{"compound": "Al3V (vanadium trialuminide)", "space_group": "I4/mmm", "system": "interstitial carbon atom, D0₂₂ phase", "method": "r2SCAN + defect scattering theory", "remark": "not checked against measurements; only the initial slope, as a whole at.% may add far less; may not be converged with the cell's size", "residual resistivity in the dilute limit (averaged over directions) [μΩ cm per at.%]": 115, "residual resistivity in the dilute limit (along a) [μΩ cm per at.%]": 122, "residual resistivity in the dilute limit (along c) [μΩ cm per at.%]": 100}
{"compound": "Pt2Si (diplatinum silicide)", "space_group": "I4/mmm", "system": "interstitial nitrogen atom", "method": "LAK + defect scattering theory", "remark": "not checked against measurements; another form has nearly the same energy", "residual resistivity in the dilute limit (averaged over directions) [μΩ cm per at.%]": 20.1}
{"compound": "Al (aluminum)", "space_group": "Fm-3m", "system": "rhodium on a lattice site", "method": "RPBE + defect scattering theory", "residual resistivity in the dilute limit [μΩ cm per at.%]": 3.77}
{"compound": "NiSi (nickel monosilicide)", "space_group": "Pnma", "system": "silicon-site titanium", "method": "LAK + defect scattering theory", "remark": "not checked against measurements", "residual resistivity in the dilute limit (averaged over directions) [μΩ cm per at.%]": 18.8}